Calculated properties

| formula | case | theory | remark | workfunction [eV] |
|---|---|---|---|---|
| ZrHfS2Te2 | free-standing 2D crystal, +0.5% uniaxial strain in its plane, at right angles to a shortest lattice vector | HSEsol | - | 5.08 |
| Ge2S3Te | free-standing 2D crystal, -0.8% biaxial strain in its plane | SCAN+rVV10 | doubtful | 5.34 |
| Hg3Ga3Se4Te2 | sheet | DFT-LDA | doubtful | 5.24 |
| ReOsO6 | free-standing 2D crystal, +3.2% biaxial strain in its plane | DFT-LDA | doubtful | 6.39 |
| SnHfTeS3 | free-standing 2D crystal | r²SCAN | doubtful | 5.67 |
| WSeTe | free-standing 2D crystal | DFT-LDA | - | 4.79 |
| SnZrSe4 | free-standing 2D crystal, +0.5% biaxial strain in its plane | r²SCAN | - | 6.22 |
| SnNbSe4 | free-standing 2D crystal, +1% biaxial strain in its plane | r²SCAN | - | 5.57 |
| MoTaS2Se2 | free-standing 2D crystal, +2% uniaxial strain along a shortest lattice vector | r2SCAN+rVV10 | doubtful | 6.01 |
| copper(II) chloride | free-standing 2D crystal, +2.4% uniaxial strain in its plane, at right angles to a shortest lattice vector | r²SCAN | doubtful: the run may have ended in a false, metastable or unconverged electronic or spin state | 6.72 |
| WReS4 | sheet | DFT-LDA | - | 4.57 |
| Ga3Au3Se4Te2 | free-standing 2D crystal, on the lattice of In3Ga3Se4Te2 | DFT-LDA | doubtful | 5.63 |
| MoReS4 | sheet, +1.5% biaxial strain in its plane | DFT-LDA | - | 4.55 |
| Nb2S3Te | free-standing 2D crystal, +0.8% uniaxial strain along a shortest lattice vector | DFT-LDA | doubtful | 5.93 |
| TiSSe | sheet | DFT-LDA | doubtful | 5.60 |
| HfSn2Te6 | sheet | r²SCAN | - | 5.47 |
| HfTaS2Se2 | sheet, +1.2% biaxial strain in its plane | DFT-LDA | - | 5.24 |
| ferrous chloride | free-standing 2D crystal, on the lattice of CuCl2 | GGA-PBEsol | - | 5.47 |
| SnWSeS3 | free-standing 2D crystal, on the lattice of WReSeS3 | HSE | - | 5.60 |
| Sn3TiSe8 | free-standing 2D crystal | GGA-PBEsol | doubtful | 5.70 |
| K2O | sheet, on the lattice of Tl2O | WC | - | 1.60 |
| NbMoTe4 | sheet | DFT-LDA | - | 5.33 |
| FeCoPI | sheet, +1% biaxial strain in its plane | GGA-PBEsol | doubtful | 3.09 |
| Nb2S2SeTe | sheet | WC+SOC | doubtful | 5.72 |
| PtVSe2Te2 | free-standing 2D crystal, on the lattice of TaPtSe2Te2 | optB86b-vdW | doubtful | 4.56 |
| Re2MoS6 | sheet | GGA-PBEsol | - | 4.26 |
| GeSeTe | sheet | HSE12s | doubtful | 5.49 |
| CrAsS4 | free-standing 2D crystal | rev-vdW-DF2 | - | 5.97 |
| zirconium ditelluride | free-standing 2D crystal | GGA-PBEsol | - | 4.89 |
| zirconium diselenide | free-standing 2D crystal, on the lattice of ZrS2 | GGA-PBEsol | - | 5.29 |
| ReWSe4 | free-standing 2D crystal | SCAN | - | 4.40 |
| MoReTe4 | free-standing 2D crystal | r²SCAN | - | 4.45 |